DFT results

rev-vdW-DF2 run on Cu2ZnSiS2Se2 in Fmm2 finished: volume = 19.7 Å³ per atom
HSE06 run on TiRhGa in P63/mmc finished: volume = 14.4 Å³ per atom